We ran r2SCAN+rVV10 on the (111) surface of SrCaPt (F-43m) and found that its surface energy per unit area is 0.6 J m⁻².
We ran r2SCAN meta-GGA on RhLaGe2(1 3 1) (Cmcm) and found that its electron work function is 3.8 eV.
When CuRhAs (P4/nmm) is calculated with r2SCAN meta-GGA, the atomic volume is 14 Å3/atom.
When ZnTh2As2O2 (P-4m2) is calculated with r2SCAN meta-GGA, the density is 8.80 g/cc, the formation energy ΔEcp relative to the most competing phases is -22 meV/atom and the cohesive energy is 5.93 eV per atom.
When GaCl2 (Pnna) is calculated with r2SCAN+rVV10, the total magnetic moment per atom is 0.0 μ_B/atom.
We ran DFT (PBE) on Rh2Ga3 (P-3m1) and found that its atomic volume is 16 Å3/atom.
When CdSc2O4 (Fd-3m) is calculated with DFT-LDA, the formation enthalpy is -3.2 eV per atom.
We ran r2SCAN meta-GGA on Ag2SeO4 (Fddd) and found that its total magnetic moment per atom is 0.0 μ_B/atom.